First-principles data

According to DFT-HSE06, La3NbO7 (#63) (+2.4% shear deformation between [001] and [100]) has a calculated minimum vertical band gap of 4.599 eV, an elastic strain energy of 2.491 meV per atom and a shear stress σ_s of 2.230 GPa.

At the M06 level, BiNa2Rb (#225) shows a calculated minimum vertical band gap of 0.796 eV.

At the DFT-HSE06 level, CN2Pb (#194) shows a calculated minimum vertical band gap of 2.996 eV.

According to rev-vdW-DF2, In7GaTe3Se5 (P3m1) (at 4.5 GPa) (remark: doubtful: the gap is so narrow that the bands may be crossed or inverted) has a calculated minimum vertical band gap of 0.158 eV.